Calculated properties

orthorhombic Ca2ZrTiO6 (space group No. 38)
functional: DFT-HSE06
computed smallest direct gap: 4.465 eV

LuGaAl2O6 (space group R3)
functional: HSE06@PBE
computed smallest direct gap: 6.017 eV